Computed values

rhombohedral Mn₃CoSi₄ in R3, Siᵢ defect by r2SCAN meta-GGA (remark: with the framework broken) => binding energy (BE) of one additional Si atom -2.48 eV
orthorhombic SrHfO₃ in Pnma, Siᵢ defect by r2SCAN meta-GGA (remark: for that concentration alone) => binding energy (BE) of one additional Si atom -6.71 eV
hexagonal TiAs in P6₃/mmc, Siᵢ defect by r2SCAN meta-GGA (remark: with a doubt in its output) => binding energy (BE) of one additional Si atom -2.79 eV
CoAl4 in Cmmm, interstitial Si by r2SCAN meta-GGA (remark: with one Al atom pushed out of its site, with the framework broken) => binding energy (BE) of one additional Si atom -0.64 eV